Pt(CH3N5)(OH)(H2O)2⁺ (aq), square planar, singlet, ligand bound by 1 ring N, protonated at ring N; ligand, in any protonation state: 5-aminotetrazolate | ωB97M-V/SMD//B3LYP-D4 with no outer waters | Pt IAO atomic charge 0.86 e | intrinsic atomic orbital charge on the 5-aminotetrazolate ligand 0.28 e | mean IAO charge of the aqua ligands 0.19 e | net IAO charge on coordinated hydroxide -0.52 e | maximum hydrogen IAO charge 0.451 e
aqueous [Pt(H2O)4]²⁺ ion, singlet square-planar complex | ωB97M-V/SMD//B3LYP-D4 with no outer waters | Pt IAO atomic charge 0.98 e | mean IAO charge of the aqua ligands 0.25 e | maximum hydrogen IAO charge 0.460 e